Task: estimate the DFT (PBE) result for Co₉Rh in Amm2.
Answer: net magnetic moment μ 1.6 Bohr magnetons per atom

Task: estimate the BLYP+D3 result for CdZn₃Se₂Te₂ in Pm.
Answer: computed band gap Eg 0.7 eV

Task: estimate the DFT (PBEsol) result for Cs2NaSbCl6 double perovskite in Fm-3m.
Answer: average volume per atom 31 Å^3/atom

Task: estimate the DFT (PBE) result for CrMoC₂ in P4/mmm (in the unit cell of CrTaC₂).
Answer: net magnetic moment μ 0.5 Bohr magnetons per atom